Computed values

## reaction Rh(EtCp)(CO)2* → Rh(cyclo[C(CHCH3)CHCHCHCH])(CO)2* + H* on Rh(111) precovered with 5.7 NH per nm², in-plane cell area 1.57 nm²
rev-vdW-DF2 results
remark: this method missed its lab check on clean surfaces' barriers
energy barrier for the surface reaction from the adsorbed initial state: 0.78 eV
apparent activation barrier, referenced to the gas-phase reactant: -1.69 eV
ETS(covered) − ETS(clean), both relative to the gas phase: 1.16 eV

## the reaction OCFO* → CFO* + O* on Ir(100)
r2SCAN+rVV10//rev-vdW-DF2 results
remark: the same calculation in rev-vdW-DF2 missed its lab check
energy barrier for the surface reaction from the adsorbed initial state: 0.71 eV